Calculated properties

| formula | system | functional | remark | ¹¹⁵In quadrupolar coupling constant C_Q [MHz] |
|---|---|---|---|---|
| InGaZnO4 (amorphous) | In atom (bonded to 6 O; 3.90 Å from the defect) at an O vacancy (charge 0; the missing O was bonded to 2 In and 1 Zn; nearest metals In at 1.7 Å, In at 2.0 Å, Zn at 2.6 Å, Ga at 3.4 Å and Ga at 3.7 Å) | HSE06 on r²SCAN geometries | such values missed their lab check, which had only other elements; a learned potential made the glass | 185 |